(11-20)-oriented ordered Sc0.5In0.5N surface [P3m1, trigonal], slab thickness = 7.1 Å / DFT-PBEsol / surface formation energy 1.53 J/m2
(110)-oriented ScCu2Al surface [Fm-3m, cubic], slab thickness = 4.3 Å / SOGGA / surface formation energy 1.67 J/m2
(010)-oriented CaMg3Zn surface [P2_1/m, monoclinic], slab thickness = 8.5 Å / DFT (r2SCAN) / surface formation energy 0.77 J/m2
(110)-oriented LaYRhCu surface [F-43m, cubic], slab thickness = 9.9 Å / r2SCAN+SOC / surface formation energy 0.88 J/m2
(11-20)-oriented Th2N2Se surface [P-3m1, trigonal], slab thickness = 4.0 Å / DFT (r2SCAN) / surface formation energy 1.12 J/m2
(001)-oriented SrIrSi surface [P2_13, cubic], slab thickness = 9.7 Å / SOGGA (remark: doubtful: it includes the strain energy of another functional's geometry) / surface formation energy 1.06 J/m2
(11-20)-oriented Ti3InS6 surface [R-3, rhombohedral], slab thickness = 8.7 Å / DFT (r2SCAN) / surface formation energy 0.41 J/m2
(010)-oriented Zr3Ni2Si4 surface [C2/m, monoclinic], slab thickness = 7.8 Å / SevenNet-l3i5 (machine-learned potential) / surface formation energy 1.67 J/m2
(110)-oriented RuIr4 surface [I4/m, tetragonal], slab thickness = 17.1 Å / optB88-vdW (remark: doubtful: it includes the strain energy of another functional's geometry) / surface formation energy 3.46 J/m2
(0001)-oriented Mg2PdAl surface [P6_3/mmc, hexagonal], slab thickness = 17.2 Å / rev-vdW-DF2 (remark: doubtful: it includes the strain energy of another functional's geometry) / surface formation energy 0.92 J/m2
(11-20)-oriented ordered In0.2Ga0.2Al0.6Sb surface [R3m, rhombohedral], slab thickness = 8.8 Å / SCAN+rVV10 (remark: doubtful: it includes the strain energy of another functional's geometry) / surface formation energy 0.66 J/m2
(110)-oriented CaYPt2 surface [Fm-3m, cubic], slab thickness = 9.7 Å / hybrid DFT (HSE06) (remark: doubtful: it includes the strain energy of another functional's geometry) / surface formation energy 0.91 J/m2
(100)-oriented ordered Mg0.5Cd0.5S surface [Pna2_1, orthorhombic], slab thickness = 10.6 Å / DFT (LDA) (remark: doubtful: it includes the strain energy of another functional's geometry) / surface formation energy 0.56 J/m2
(11-20)-oriented Ag5Al3 surface [R3m, rhombohedral], slab thickness = 4.4 Å / HISS (remark: doubtful: it includes the strain energy of another functional's geometry) / surface formation energy 1.02 J/m2
RuSbP [Pmn21], (010) surface, 11.1 Å film / SevenNet-0 (machine-learned potential) / surface formation energy 0.86 J/m2
Y4InSe3 [I4/mmm], (100) surface, 11.6 Å film / DFT (r2SCAN) / surface formation energy 0.63 J/m2